Simulation summary

When TiGeO4 (Cmmm) (1 + 1 superlattice) is calculated with HSE (remark: doubtful: two programs disagree under PBEsol), the index of refraction at 589 nm is 2.167 and the k (193 nm) is 0.816. We ran GGA-PBEsol on Ag2BiSb (No. 28) (2 + 2 superlattice) (remark: doubtful) and found that its index of refraction at 589 nm is 1.896. We ran GGA-PBEsol on TiW (No. 221) (remark: doubtful: two programs disagree under PBEsol) and found that its index of refraction at 589 nm is 2.892. When Zr2Ti2Mn3Rh (P4mm) (2 + 2 superlattice) is calculated with r²SCAN (remark: doubtful: two programs disagree under PBEsol), the index of refraction at 589 nm is 2.685 and the k (589 nm) is 2.936. We ran GGA-PBEsol on TaVPd (No. 99) (1 + 1 superlattice) (remark: doubtful) and found that its index of refraction at 589 nm is 3.551. We ran r²SCAN on inverse Heusler Fe2CoGe and found that its index of refraction at 589 nm is 3.229, its index of refraction at 193 nm is 2.112 and its k (193 nm) is 2.009. We ran MS-PBEl on LaGaTe2 (No. 31) (remark: doubtful) and found that its index of refraction at 589 nm is 4.909. We ran rMS-RPBEl on Ag5Pd5Sn2 (No. 47) (1 + 1 superlattice) (remark: doubtful) and found that its index of refraction at 589 nm is 1.889. When tin tungstate (No. 109) is calculated with r²SCAN (remark: doubtful: the cells may be in different spin or electronic states, so their differences needn't come from the stated change), the index of refraction at 589 nm is 0.865. When CdHgSn2Se2 (No. 49) (1 + 1 superlattice) is calculated with r²SCAN-L (remark: doubtful), the index of refraction at 589 nm is 4.004. When V5Pd (No. 123) is calculated with GGA-PBEsol (remark: doubtful: two programs disagree under PBEsol), the index of refraction at 589 nm is 2.929, the k (589 nm) is 3.418 and the k (193 nm) is 2.183. When SrCdBiH (No. 129) is calculated with HSE (remark: doubtful), the index of refraction at 589 nm is 4.490. When ordered GeS0.5Te0.5 (No. 6) is calculated with rev-vdW-DF2 (remark: doubtful), the index of refraction at 589 nm is 4.664. When Ti4Mn3Rh (P4/mmm) is calculated with GGA-PBEsol (remark: doubtful: two programs disagree under PBEsol), the index of refraction at 589 nm is 4.523 and the k (589 nm) is 4.128.